We ran hybrid DFT (HSE06) on the point defect Tl_In in CrCo₂In intermetallic (Fm-3m, #225) (1 out of 8) and found that its D(E) averaged from about 0.4 eV below to about 0.4 eV above EF is 0.446 states/eV per atom, its spin polarization around the Fermi energy is 6.05 %, its M_tot per cell is 53.15 Bohr magnetons and its highest spin magnetic moment among all atomic sites is 3.247 Bohr magnetons. When Pb substituting for Ga in a sheet of InGaSSe (1 in 9) is calculated with HSE03 (remark: doubtful), the VBM depth below vacuum is 5.57 eV. When Sn substituting for Ga in Y4Cu2ZnGa (R-3m) (1 in 4) is calculated with r²SCAN+SOC (remark: doubtful: it includes the strain energy of another functional's geometry), the substitution energy is -0.24 eV. When rubidium indium bismuth iodide (Rb₂InBiI₆) (R3, #146) is calculated with DFT (r2SCAN), the ΔEf is -1.17 eV atom⁻¹. We ran DFT (r2SCAN) on the point defect O_S (next to 6 Sr) in strontium lead sulfide (Sr₄PbS₅) (I4/mmm, #139) (1 out of 25) and found that its unit-cell edge length a is 4.241 Å, its lattice constant c is 30.01 Å, its average bond length at the dopant site (6 nearest neighbors) is 2.823 Å and its ΔV_atom/V_atom is -1.530 %. When Cd₃STe₂ (Imm2, #44) is calculated with DFT (r2SCAN), the ΔEf is -0.63 eV atom⁻¹. We ran r²SCAN+D3(BJ)-ATM on the (010) facet of Ba₄SrAu intermetallic (P2₁/m, #11) (12.5 Å thick) and found that its electron work function is 2.31 eV. When Cd3SbClI2 (Pm) is calculated with DFT (r2SCAN), the unit-cell edge length a is 7.384 Å, the unit-cell parameter b is 4.727 Å and the lattice constant c is 7.748 Å.